Relaxed structures from a DFT study of Ti on Si's site at the 90° Shockley partial in Si (Fd-3m)

They can include metastable forms and reference structures, such as a clean host or a free molecule. Learned potentials proposed many of the starting structures, and made any amorphous part.

The defect in the dipole's cell (Si575Ti), relaxed in r2SCAN:
576
Lattice="18.8433 -18.9121 -0.0004 21.0148 18.9121 -0.0003 0 0 15.3992" pbc="T T T"
Si 16.457 -12.991 0.05
Si 23.085 -12.987 0.046
Si 18.672 -12.202 0.042
Si 25.257 -12.15 0.037
Si 11.929 -9.852 0.033
Si 14.167 -9.049 0.001
Si 9.706 -5.788 0.049
Si 30.72 5.79 0.044
Si 26.258 9.05 0.001
Si 28.496 9.853 0.033
Si 15.177 12.16 0.033
Si 21.76 12.208 0.042
Si 17.349 12.999 0.046
Si 21.01 -16.15 0.106
Si 16.558 -15.351 0.095
Si 7.477 -6.659 0.054
Si 9.696 -3.37 0.071
Si 31.774 -2.899 0.121
Si 5.072 -2.747 0.113
Si 35.362 2.753 0.107
Si 8.648 2.908 0.13
Si 30.73 3.373 0.063
Si 4.342 3.572 0.104
Si 32.949 6.66 0.051
Si 23.975 12.995 0.051
Si 17.271 15.351 0.096
Si 23.878 15.356 0.098
Si 19.441 16.162 0.101
Si 37.954 -0.395 0.193
Si 2.483 0.404 0.198
Si 4.742 -0.39 0.265
Si 35.696 0.398 0.256
Si 31.326 -0.629 0.515
Si 9.09 0.628 0.533
Si 29.047 -0.673 1.378
Si 11.359 0.637 1.423
Si 28.539 -2.962 1.568
Si 15.739 -0.392 1.688
Si 22.414 -0.389 1.749
Si 18.003 0.397 1.749
Si 24.681 0.399 1.688
Si 26.344 -3.6 1.762
Si 13.144 -3.472 1.823
Si 19.892 -3.542 1.824
Si 15.443 -2.738 1.817
Si 22.127 -2.737 1.811
Si 18.284 2.745 1.812
Si 24.973 2.744 1.814
Si 11.775 2.92 1.783
Si 20.521 3.549 1.822
Si 27.277 3.465 1.818
Si 13.988 3.611 1.801
Si 14.048 5.952 1.845
Si 15.291 -9.842 1.93
Si 21.947 -9.843 1.918
Si 28.524 -9.763 1.875
Si 17.523 -9.056 1.917
Si 24.142 -9.033 1.907
Si 17.554 -6.692 1.874
Si 24.162 -6.693 1.864
Si 13.082 -5.854 1.879
Si 19.787 -5.901 1.864
Si 26.367 -5.928 1.85
Si 27.341 5.849 1.878
Si 20.631 5.908 1.864
Si 16.258 6.709 1.865
Si 22.865 6.697 1.873
Si 9.688 6.828 1.864
Si 16.282 9.052 1.909
Si 22.901 9.06 1.917
Si 25.133 9.842 1.93
Si 11.884 9.91 1.894
Si 18.48 9.854 1.918
Si 17.698 -16.144 2.028
Si 19.894 -15.348 2.022
Si 13.09 -13.026 1.981
Si 19.787 -12.993 1.973
Si 15.316 -12.214 1.968
Si 21.985 -12.195 1.964
Si 10.814 -9.03 1.96
Si 30.684 -6.66 1.954
Si 10.826 -6.623 1.961
Si 32.917 -6.011 1.96
Si 6.321 -5.888 1.984
Si 32.902 -3.693 1.992
Si 6.249 -3.514 2.024
Si 35.012 -2.763 2.022
Si 8.467 -2.645 2.031
Si 31.959 2.639 2.024
Si 5.443 2.777 2.039
Si 34.18 3.512 2.019
Si 7.57 3.676 2.042
Si 7.513 6.011 1.97
Si 29.597 6.62 1.958
Si 29.61 9.027 1.959
Si 18.447 12.207 1.965
Si 25.111 12.214 1.97
Si 20.645 13.001 1.973
Si 20.544 15.358 2.023
Si 22.74 16.153 2.031
Si 1.414 -0.399 2.118
Si 39.017 0.408 2.116
Si 34.627 -0.422 2.199
Si 5.809 0.428 2.212
Si 8.088 -0.306 2.392
Si 32.344 0.294 2.367
Si 12.371 -0.299 3.417
Si 28.067 0.264 3.4
Si 25.758 -0.406 3.59
Si 14.665 0.413 3.587
Si 16.544 -3.538 3.747
Si 23.195 -3.531 3.741
Ti 29.656 -2.925 3.743
Si 18.804 -2.751 3.743
Si 25.421 -2.742 3.716
Si 12.022 -2.642 3.739
Si 19.078 -0.4 3.679
Si 21.335 0.407 3.678
Si 28.409 2.622 3.729
Si 14.994 2.759 3.716
Si 21.607 2.757 3.742
Si 17.219 3.542 3.74
Si 23.87 3.543 3.745
Si 10.773 3.771 3.733
Si 18.635 -9.843 3.847
Si 25.259 -9.772 3.836
Si 20.85 -9.049 3.837
Si 27.457 -8.948 3.792
Si 14.194 -6.669 3.808
Si 20.88 -6.69 3.794
Si 27.528 -6.601 3.774
Si 16.447 -5.902 3.794
Si 23.095 -5.888 3.783
Si 29.664 -5.571 3.806
Si 17.324 5.899 3.783
Si 23.972 5.905 3.792
Si 10.779 6.078 3.772
Si 19.539 6.7 3.793
Si 26.228 6.665 3.807
Si 12.992 6.77 3.77
Si 12.989 9.096 3.791
Si 19.573 9.058 3.837
Si 15.197 9.842 3.838
Si 21.789 9.849 3.847
Si 16.555 -15.353 3.944
Si 16.454 -12.993 3.899
Si 23.098 -12.97 3.895
Si 18.669 -12.203 3.891
Si 25.272 -12.117 3.885
Si 11.929 -9.856 3.883
Si 14.166 -9.052 3.85
Si 7.477 -6.659 3.903
Si 9.705 -5.789 3.898
Si 9.695 -3.37 3.919
Si 30.731 3.365 3.91
Si 30.719 5.784 3.893
Si 32.948 6.655 3.901
Si 26.258 9.048 3.85
Si 28.496 9.852 3.883
Si 15.173 12.174 3.892
Si 21.759 12.21 3.892
Si 17.348 12.999 3.898
Si 23.974 12.997 3.9
Si 23.879 15.358 3.946
Si 21.016 -16.143 3.955
Si 32.034 -2.989 4.026
Si 5.072 -2.746 3.962
Si 37.943 -0.397 4.047
Si 2.487 0.409 4.047
Si 35.359 2.747 3.957
Si 8.648 2.907 3.978
Si 4.349 3.584 3.953
Si 17.249 15.349 3.953
Si 19.425 16.159 3.955
Si 4.743 -0.388 4.113
Si 35.679 0.391 4.111
Si 31.382 -0.717 4.333
Si 9.09 0.628 4.382
Si 29.075 -0.73 5.243
Si 11.359 0.638 5.272
Si 15.739 -0.392 5.536
Si 24.671 0.397 5.534
Si 30.7 -6.677 5.644
Si 22.407 -0.39 5.597
Si 18.003 0.397 5.597
Si 11.775 2.92 5.631
Si 13.988 3.612 5.647
Si 28.527 -9.762 5.704
Si 17.553 -6.693 5.724
Si 24.152 -6.699 5.716
Si 13.082 -5.855 5.728
Si 19.786 -5.902 5.715
Si 26.358 -5.943 5.687
Si 26.335 -3.614 5.686
Si 13.144 -3.472 5.672
Si 19.888 -3.543 5.672
Si 15.442 -2.738 5.665
Si 22.123 -2.738 5.662
Si 18.284 2.745 5.66
Si 24.973 2.741 5.662
Si 20.521 3.549 5.671
Si 27.279 3.454 5.66
Si 27.342 5.842 5.724
Si 20.631 5.908 5.713
Si 14.049 5.953 5.686
Si 16.259 6.708 5.712
Si 22.865 6.697 5.722
Si 9.689 6.829 5.704
Si 11.894 9.898 5.694
Si 13.087 -13.031 5.831
Si 19.786 -12.994 5.821
Si 15.314 -12.217 5.818
Si 21.984 -12.197 5.813
Si 15.29 -9.845 5.78
Si 21.944 -9.845 5.766
Si 17.521 -9.058 5.767
Si 10.813 -9.031 5.809
Si 24.139 -9.038 5.755
Si 10.826 -6.624 5.81
Si 32.919 -6 5.835
Si 6.321 -5.888 5.833
Si 28.555 -3.066 5.842
Si 7.514 6.012 5.814
Si 29.597 6.616 5.806
Si 29.61 9.024 5.808
Si 16.283 9.051 5.756
Si 22.901 9.061 5.766
Si 25.133 9.843 5.778
Si 18.48 9.854 5.767
Si 18.448 12.208 5.816
Si 25.111 12.215 5.819
Si 20.646 13.002 5.824
Si 17.696 -16.145 5.876
Si 19.893 -15.349 5.871
Si 6.248 -3.514 5.873
Si 35.063 -2.754 5.925
Si 8.467 -2.645 5.88
Si 31.956 2.627 5.865
Si 5.444 2.778 5.888
Si 34.177 3.505 5.868
Si 7.57 3.677 5.889
Si 20.543 15.358 5.872
Si 22.739 16.153 5.877
Si 32.966 -3.68 5.992
Si 1.414 -0.398 5.964
Si 39.018 0.408 5.963
Si 34.611 -0.425 6.063
Si 5.809 0.429 6.061
Si 8.088 -0.306 6.242
Si 32.304 0.276 6.224
Si 12.371 -0.299 7.266
Si 28.043 0.225 7.255
Si 25.732 -0.42 7.434
Si 14.664 0.414 7.435
Si 19.076 -0.4 7.529
Si 21.333 0.408 7.528
Si 27.423 -9.042 7.64
Si 20.875 -6.694 7.646
Si 27.422 -6.723 7.624
Si 29.654 -6.082 7.633
Si 16.446 -5.902 7.644
Si 23.087 -5.892 7.637
Si 16.542 -3.537 7.597
Si 23.155 -3.537 7.607
Si 18.803 -2.75 7.593
Si 25.365 -2.748 7.597
Si 12.021 -2.642 7.588
Si 28.405 2.599 7.563
Si 14.994 2.759 7.562
Si 21.607 2.758 7.591
Si 17.218 3.542 7.588
Si 23.87 3.543 7.592
Si 10.774 3.774 7.58
Si 17.323 5.898 7.631
Si 23.971 5.906 7.64
Si 10.779 6.081 7.616
Si 19.539 6.699 7.642
Si 12.993 6.774 7.609
Si 12.992 9.102 7.619
Si 16.455 -12.992 7.749
Si 23.084 -12.988 7.744
Si 18.67 -12.203 7.74
Si 25.256 -12.152 7.735
Si 11.927 -9.857 7.732
Si 18.635 -9.844 7.697
Si 25.226 -9.819 7.686
Si 14.165 -9.052 7.7
Si 20.849 -9.051 7.686
Si 14.193 -6.67 7.658
Si 9.705 -5.789 7.747
Si 29.673 -3.787 7.715
Si 30.717 5.777 7.741
Si 26.228 6.665 7.65
Si 32.946 6.653 7.75
Si 26.258 9.049 7.696
Si 19.574 9.058 7.686
Si 15.203 9.832 7.69
Si 21.789 9.849 7.696
Si 28.496 9.851 7.731
Si 15.181 12.161 7.747
Si 21.76 12.21 7.742
Si 23.975 12.997 7.749
Si 21.009 -16.151 7.804
Si 16.557 -15.351 7.794
Si 7.477 -6.66 7.752
Si 9.695 -3.371 7.767
Si 5.072 -2.746 7.81
Si 35.36 2.754 7.809
Si 8.649 2.908 7.826
Si 30.729 3.353 7.756
Si 4.341 3.571 7.803
Si 17.354 13 7.751
Si 17.294 15.352 7.834
Si 23.877 15.358 7.795
Si 19.458 16.164 7.82
Si 31.788 -2.886 7.852
Si 37.948 -0.395 7.895
Si 2.483 0.404 7.897
Si 4.742 -0.39 7.961
Si 35.685 0.399 7.958
Si 31.327 -0.614 8.242
Si 9.091 0.628 8.231
Si 29.06 -0.637 9.136
Si 11.36 0.639 9.12
Si 15.736 -0.388 9.387
Si 22.406 -0.388 9.447
Si 18.001 0.398 9.447
Si 24.672 0.401 9.386
Si 26.364 -5.929 9.546
Si 26.417 -3.593 9.508
Si 13.141 -3.471 9.521
Si 19.876 -3.542 9.528
Si 28.633 -2.901 9.543
Si 15.438 -2.735 9.514
Si 22.105 -2.734 9.523
Si 18.282 2.746 9.51
Si 24.972 2.744 9.511
Si 11.775 2.922 9.479
Si 27.279 3.456 9.499
Si 13.988 3.612 9.493
Si 20.519 3.551 9.52
Si 14.048 5.953 9.53
Si 15.291 -9.841 9.629
Si 21.944 -9.844 9.617
Si 28.52 -9.792 9.563
Si 17.522 -9.056 9.617
Si 24.14 -9.037 9.606
Si 30.744 -6.8 9.573
Si 17.552 -6.692 9.574
Si 24.157 -6.694 9.566
Si 13.081 -5.854 9.578
Si 19.783 -5.901 9.566
Si 27.342 5.844 9.565
Si 20.63 5.909 9.562
Si 16.26 6.703 9.563
Si 22.864 6.698 9.57
Si 9.686 6.805 9.558
Si 16.286 9.045 9.608
Si 22.901 9.061 9.615
Si 11.909 9.802 9.568
Si 25.133 9.843 9.626
Si 18.482 9.851 9.618
Si 17.697 -16.143 9.728
Si 19.893 -15.349 9.721
Si 13.091 -13.021 9.682
Si 19.786 -12.993 9.672
Si 15.318 -12.212 9.668
Si 21.983 -12.198 9.663
Si 10.813 -9.031 9.658
Si 10.825 -6.624 9.66
Si 32.922 -5.987 9.672
Si 6.322 -5.888 9.682
Si 6.25 -3.514 9.721
Si 35.003 -2.761 9.747
Si 8.468 -2.646 9.729
Si 31.961 2.653 9.725
Si 5.44 2.771 9.738
Si 34.182 3.52 9.72
Si 7.567 3.666 9.74
Si 7.508 5.997 9.667
Si 29.597 6.616 9.653
Si 29.61 9.024 9.656
Si 18.451 12.205 9.667
Si 25.111 12.215 9.667
Si 20.648 13.001 9.675
Si 20.56 15.357 9.734
Si 22.751 16.152 9.735
Si 32.875 -3.655 9.756
Si 1.414 -0.401 9.815
Si 39.018 0.409 9.814
Si 34.627 -0.415 9.911
Si 5.808 0.424 9.911
Si 8.089 -0.306 10.09
Si 32.348 0.319 10.089
Si 12.37 -0.296 11.117
Si 28.037 0.319 11.112
Si 25.745 -0.399 11.287
Si 14.663 0.419 11.287
Si 29.659 -3.761 11.439
Si 16.533 -3.536 11.446
Si 23.185 -3.531 11.441
Si 18.788 -2.748 11.443
Si 25.408 -2.742 11.419
Si 12.021 -2.641 11.439
Si 19.075 -0.398 11.379
Si 21.332 0.411 11.378
Si 28.397 2.656 11.429
Si 14.99 2.767 11.416
Si 21.606 2.761 11.441
Si 17.218 3.541 11.44
Si 23.869 3.547 11.441
Si 10.773 3.765 11.433
Si 18.636 -9.842 11.547
Si 25.225 -9.822 11.536
Si 14.166 -9.05 11.55
Si 20.85 -9.049 11.537
Si 27.422 -9.048 11.492
Si 14.193 -6.668 11.508
Si 20.878 -6.69 11.495
Si 27.422 -6.729 11.474
Si 29.644 -6.062 11.481
Si 16.445 -5.901 11.494
Si 23.091 -5.887 11.485
Si 17.323 5.895 11.483
Si 23.971 5.908 11.489
Si 10.779 6.07 11.472
Si 13.001 6.74 11.471
Si 19.539 6.698 11.493
Si 26.228 6.666 11.497
Si 26.258 9.049 11.544
Si 13.007 9.056 11.495
Si 19.574 9.055 11.538
Si 15.203 9.832 11.537
Si 21.79 9.847 11.547
Si 16.557 -15.35 11.644
Si 16.456 -12.99 11.599
Si 23.083 -12.99 11.595
Si 18.671 -12.202 11.591
Si 25.255 -12.155 11.586
Si 11.928 -9.853 11.583
Si 7.477 -6.659 11.602
Si 9.706 -5.788 11.597
Si 9.695 -3.37 11.618
Si 30.729 3.374 11.613
Si 30.719 5.79 11.594
Si 32.949 6.66 11.601
Si 28.496 9.851 11.58
Si 15.176 12.165 11.59
Si 21.762 12.207 11.592
Si 17.349 12.998 11.597
Si 23.977 12.994 11.6
Si 23.887 15.356 11.649
Si 21.009 -16.151 11.655
Si 31.782 -2.892 11.685
Si 5.078 -2.748 11.662
Si 37.95 -0.395 11.747
Si 2.485 0.404 11.746
Si 35.361 2.755 11.659
Si 8.647 2.902 11.678
Si 4.342 3.57 11.653
Si 17.256 15.35 11.659
Si 19.431 16.16 11.659
Si 4.743 -0.392 11.812
Si 35.691 0.399 11.813
Si 31.335 -0.613 12.073
Si 9.09 0.624 12.083
Si 29.063 -0.616 12.957
Si 11.359 0.637 12.974
Si 15.738 -0.388 13.236
Si 24.67 0.408 13.234
Si 26.421 -3.587 13.348
Si 28.636 -2.896 13.289
Si 22.103 -2.732 13.349
Si 22.406 -0.385 13.296
Si 18.003 0.397 13.299
Si 11.774 2.92 13.335
Si 28.52 -9.791 13.417
Si 30.742 -6.797 13.416
Si 17.553 -6.692 13.424
Si 24.16 -6.691 13.414
Si 13.082 -5.853 13.428
Si 19.785 -5.901 13.414
Si 26.367 -5.924 13.393
Si 13.142 -3.47 13.373
Si 19.875 -3.541 13.366
Si 15.439 -2.735 13.367
Si 18.283 2.746 13.362
Si 24.97 2.751 13.36
Si 20.521 3.55 13.372
Si 27.271 3.485 13.361
Si 13.986 3.613 13.356
Si 20.631 5.908 13.413
Si 27.338 5.862 13.422
Si 14.046 5.954 13.404
Si 16.259 6.703 13.414
Si 22.866 6.696 13.422
Si 9.686 6.806 13.41
Si 11.908 9.805 13.416
Si 13.091 -13.021 13.532
Si 19.787 -12.993 13.522
Si 15.318 -12.212 13.519
Si 21.984 -12.196 13.514
Si 15.292 -9.84 13.48
Si 21.946 -9.842 13.467
Si 17.523 -9.055 13.467
Si 10.814 -9.028 13.509
Si 24.141 -9.035 13.456
Si 10.826 -6.622 13.51
Si 32.92 -5.988 13.518
Si 6.322 -5.889 13.533
Si 7.508 5.998 13.518
Si 29.597 6.624 13.506
Si 16.284 9.044 13.457
Si 29.611 9.029 13.508
Si 22.902 9.059 13.467
Si 25.135 9.839 13.477
Si 18.48 9.852 13.468
Si 18.449 12.205 13.515
Si 25.112 12.212 13.519
Si 20.647 13 13.522
Si 17.698 -16.143 13.577
Si 19.894 -15.348 13.571
Si 32.871 -3.656 13.592
Si 6.251 -3.515 13.575
Si 35 -2.763 13.591
Si 8.469 -2.646 13.582
Si 31.961 2.65 13.575
Si 5.44 2.771 13.589
Si 34.181 3.519 13.57
Si 7.567 3.666 13.591
Si 20.551 15.356 13.57
Si 22.745 16.151 13.578
Si 1.417 -0.401 13.664
Si 39.024 0.41 13.662
Si 34.623 -0.418 13.759
Si 5.807 0.424 13.762
Si 8.087 -0.307 13.943
Si 32.339 0.312 13.935
Si 28.045 0.327 14.948
Si 12.371 -0.299 14.968
Si 25.749 -0.395 15.131
Si 14.665 0.413 15.138
Si 29.665 -3.769 15.175
Si 25.37 -2.732 15.239
Si 19.079 -0.399 15.23
Si 21.336 0.408 15.23
Si 27.423 -9.037 15.344
Si 20.88 -6.69 15.343
Si 27.428 -6.717 15.324
Si 29.655 -6.061 15.33
Si 16.447 -5.9 15.344
Si 23.094 -5.885 15.333
Si 16.543 -3.536 15.297
Si 23.161 -3.528 15.271
Si 18.804 -2.75 15.294
Si 12.022 -2.642 15.29
Si 28.399 2.659 15.275
Si 14.994 2.758 15.268
Si 21.608 2.758 15.293
Si 17.219 3.542 15.29
Si 23.871 3.544 15.295
Si 10.773 3.773 15.286
Si 17.324 5.899 15.334
Si 23.972 5.907 15.342
Si 10.778 6.081 15.328
Si 19.54 6.699 15.343
Si 12.99 6.778 15.335
Si 18.637 -9.842 15.397
Si 25.227 -9.817 15.386
Si 20.852 -9.048 15.387
Si 14.194 -6.667 15.358
Si 26.228 6.667 15.357
Si 12.986 9.108 15.373
Si 19.574 9.057 15.387
Si 15.201 9.832 15.384
Si 21.79 9.848 15.397
